O₂ molecule at an interstitial site in amorphous InGaZnO with an In:Ga:Zn ratio of 4:2:3, εF at the CBM, chemical potential taken from O₂ gas by HSE06 (relaxed in HSE06) (remark: a learned potential made the glass; not checked against measurements, and a related check on crystals missed; without dispersion) -> formation energy SD over void-adjacent sites (net charge 0) 0.34 eV